DFT (PBEsol) run on ordered Sn₀.₅Ge₀.₅Se₁.₂₅S₀.₇₅, 2D slab, both in-plane lattice constants changed by +2.4% finished: average nearest-neighbor distance ⟨dNN⟩ = 2.532 Å, distance between the outermost atomic planes = 3.065 Å, d_min(S–first shell) = 2.445 Å, maximum distance from S to its first-shell neighbors = 2.605 Å
DFT (PBE) run on rhombohedral KNbO₃ [R3m], ε = +2% along [0001], all other strain components zero finished: average nearest-neighbor distance ⟨dNN⟩ = 2.069 Å, d_min(Nb–first shell) = 1.886 Å, maximum distance from Nb to its first-shell neighbors = 1.886 Å
DFT (PBEsol) run on ordered Zr₀.₂₅Ti₀.₇₅O₂ [P4̄m2], ε = +1.5% along [110], all other strain components zero finished: average nearest-neighbor distance ⟨dNN⟩ = 1.973 Å, d_min(Zr–first shell) = 2.022 Å, maximum distance from Zr to its first-shell neighbors = 2.192 Å
DFT (PBEsol) run on Cu1 O4 Sn3, 2D slab, uniaxial strain of +1.5% in the sheet plane, transverse to the shortest primitive vector finished: average nearest-neighbor distance ⟨dNN⟩ = 2.046 Å, distance between the outermost atomic planes = 2.370 Å, d_min(Cu–first shell) = 1.930 Å, maximum distance from Cu to its first-shell neighbors = 1.930 Å, transverse in-plane strain ε_trans = -0.175 %
DFT (PBE) run on Li2 Nb1 O6 V1 [R3], constrained to the Li₂TaNbO₆ lattice finished: average nearest-neighbor distance ⟨dNN⟩ = 1.860 Å, ⟨d⟩ from the V site to its 6 NNs = 1.961 Å
DFT (PBEsol) run on S8 Sn1 V3, 2D slab finished: average nearest-neighbor distance ⟨dNN⟩ = 2.383 Å, distance between the outermost atomic planes = 2.894 Å, lattice constant a = 6.706 Å, ⟨d⟩ from the V site to its 6 NNs = 2.372 Å
DFT (PBEsol) run on Au7 Fe1 [I4/mmm], ε = +2% along [110], all other strain components zero finished: average nearest-neighbor distance ⟨dNN⟩ = 2.862 Å, d_min(Fe–first shell) = 2.862 Å, maximum distance from Fe to its first-shell neighbors = 2.891 Å
DFT (r2SCAN) run on Ta1 W1 [Cmmm], ε = -4.5% along [010], all other strain components zero finished: average nearest-neighbor distance ⟨dNN⟩ = 2.732 Å, d_min(W–first shell) = 2.732 Å, maximum distance from W to its first-shell neighbors = 2.779 Å
PBE+D3(BJ) run on ordered MoReS₃.₅Se₀.₅ [P3m1], ε_biax = +4.5% in the (0001) plane, all other strains zero finished: average nearest-neighbor distance ⟨dNN⟩ = 2.425 Å, d_min(Se–first shell) = 2.557 Å, maximum distance from Se to its first-shell neighbors = 2.557 Å
DFT (PBEsol) run on Ga1 In5 N6 [P3m1], ε = +2.4% along [0001], all other strain components zero finished: average nearest-neighbor distance ⟨dNN⟩ = 2.116 Å, d_min(N–first shell) = 1.952 Å, maximum distance from N to its first-shell neighbors = 2.208 Å
DFT (PBE) run on Cr1 Se2, 2D slab, in-plane uniaxial ε = +4%, ⊥ shortest lattice translation, other dimensions kept constant finished: average nearest-neighbor distance ⟨dNN⟩ = 2.496 Å, distance between the outermost atomic planes = 2.918 Å, d_min(Se–first shell) = 2.496 Å, maximum distance from Se to its first-shell neighbors = 2.520 Å
DFT (r2SCAN) run on Cs1 S3 Ta1 [P6₃mc], ε_biax = +2% in the (0001) plane, all other strains zero finished: average nearest-neighbor distance ⟨dNN⟩ = 2.609 Å, d_min(Cs–first shell) = 3.789 Å, maximum distance from Cs to its first-shell neighbors = 3.864 Å